compound & space group & case & method & remark & result & experiment \\
\hline
AsB$_4$N$_2$P & #156 & (11-20) slab, 7.4 Å thick layer & DFT-PBE & doubtful: the cells may differ in a second way, such as a distortion that only some of them made, so their differences needn't come from the stated change & mean NN distance 1.641 angstrom; film thickness t from the outermost nuclear positions 7.006 angstrom; minimum interatomic distance 1.444 angstrom & - \\
NiIn2 & I4/mcm & (101) surface, 10.5 Å film & DFT-r2SCAN & - & work function Φ 4.28 eV & - \\
Sb2NbVO10 & Pm & - & DFT-PBE & - & ΔH$_f$ -1.54 eV per atom & - \\
PdSe$_2$ (palladium selenide) & #205 & (010) slab, 6.3 Å thick layer & DFT-PBEsol & - & E$_{surf}$ 0.33 J/m² & - \\
Pd & Fm-3m & (001) surface, 17.6 Å film & r2SCAN+SOC & - & E$_{surf}$ 1.75 J/m² & Pd (fcc, Fm-3m): mean surface energy 2.1 J/m² \\
α-PbO2-type O$_2$Ti & - & (001) slab, 7.3 Å thick layer & PBE+U & - & E$_{surf}$ 1.33 J/m² & O2Ti (rutile, P42/mnm): mean surface energy 2.2 J/m² (calorimetry) \\
CGe$_2$Si & #156 & - & rSCAN & - & density of states N(E) averaged over approximately E$_F$ ± 0.4 eV 0.160 states/eV per atom & - \\
LiAlSn$_2$O$_6$ (lithium aluminum tin oxide) & #146 & point defect V$_\text{Sn}^{0}$ (site 1 of 2), 40-atom host supercell, chemical potentials taken from the elemental phases & PBE+D3 & doubtful: it includes the strain energy of another functional's geometry & formation enthalpy 8.79 eV & - \\
ZrTiSi$_2$ (zirconium titanium silicide) & #31 & (100) slab, 5.5 Å thick layer & DFT-PBEsol & - & work function Φ 3.93 eV & - \\
GaAl$_4$Sb$_5$ (gallium aluminum antimonide) & #44 & (100) slab, 8.7 Å thick layer & MACE-MPA-0+D3(BJ) (machine-learned potential) & - & E$_{surf}$ 0.71 J/m² & - \\
Hf$_3$S$_4$Se$_4$Zr & #156 & two-dimensional (2D) nanosheet, 1-layer & PBE0@PBE & - & E$_{vac}$ − E$_{CBM}$ 4.34 eV & - \\
SnGe (tin germanide) & #164 & (10-10) slab, H-passivated thin film, t = 7.6 Å & DFT-PBE & doubtful & density of states N(E) averaged over approximately E$_F$ ± 0.2 eV 0.049 states/eV per atom & - \\
Hg$_2$SeTe & #160 & (11-20) slab, 6.9 Å thick layer & DFT-r2SCAN & - & E$_{vac}$ − E$_{CBM}$ 4.37 eV & - \\
SrIn2SbP & P63mc & (11-20) surface, 8.8 Å film & DFT-PBEsol & - & ionisation energy 3.69 eV & - \\
NaSbSSe & R3m & (11-20) surface, 10.2 Å film & PET-OMat-S (machine-learned potential) & - & E$_{surf}$ 0.32 J/m² & - \\
NaH (sodium hydride) & #139 & point defect O$_\text{i}^{0}$, +1% biaxial strain in the (001) plane, 32-atom supercell & DFT-PBE & - & greatest distance moved by any host atom 0.991 angstrom & - \\
CdZnSSe & Pmm2 & Mn substituting for Zn, under +0.75% of biaxial strain in the (100) plane ({100} on the underlying tetragonal axes), 1 in 8 & DFT-PBE & - & net μ$_{spin}$ per cell 5 μB; highest spin moment of any atom 4.639 μB & - \\
Cl$_3$Cs$_2$I$_3$Sn & #42 & - & rSCAN & doubtful: it includes the strain energy of another functional's geometry & mixing energy relative to Cs$_2$SnI$_6$ and Cs$_2$SnCl$_6$ in the Fm-3m structure 25.65 meV per atom & - \\
LaYTa2O8 & P2 & - & SevenNet-l3i5 (machine-learned potential) & - & average volume per atom 13.4 Å³/atom & - \\
NbMo3Se8 & Pmm2 & - & DFT-r2SCAN & doubtful & density of states N(E) averaged over approximately E$_F$ ± 0.4 eV 0.256 states/eV per atom & - \\
WSiC2 & P3m1 & Fe substituting for W, 25% Fe & DFT-PBEsol & - & a-axis lattice constant 3.070 angstrom; unit cell dimension c 5.488 angstrom; average distance from the impurity site to the 4 nearest atoms 1.938 angstrom; atomic volume change ΔΩ/Ω$_0$ -2.823 % & - \\
intermetallic LiAg & #194 & - & PET-MAD-S 1.6 (machine-learned potential) & - & ΔH$_f$ -0.13 eV per atom & - \\
ScIn$_2$N$_3$ (scandium indium nitride) & #36 & (100) slab, 10.7 Å thick layer & DFT-PBE & - & E$_{vac}$ − E$_{CBM}$ 4.26 eV & - \\
Ag2S & Cmcm & Au substituting for Ag (3-fold site), 1 in 16 & HSE06@PBE & - & calculated largest energy gap near the Fermi level 1.934 eV; calculated occupied-unoccupied gap 1.934 eV & undoped Ag2S (monoclinic, P21/c): band gap 1.0 eV \\